First-principles data

r2SCAN+rVV10 gives MgCp2 on bare Ti(0001) (coverage 0.84 per nm², intact) (remark: the slab's magnetism is unchecked; the slab's magnetism is probably much exaggerated; at best metastable, as a reacted form is lower in r2SCAN+rVV10) a change in surface work function due to the adsorbate of -0.68 eV and an absolute net spin population of the adsorbate from Hirshfeld analysis of 0.29 Bohr magnetons. rev-vdW-DF2 predicts that Al(CH3CH(CH2)CH3)(EtCp) adsorbed on Al-terminated Ni2Al3(10-11) (remark: an adsorbate's ring lies on the surface, and has nearly left its metal) has a work function change upon adsorption at one adsorbate per 1.93 nm² of -0.19 eV and a maximum harmonic vibrational wavenumber of the adsorbate of 3008 cm⁻¹.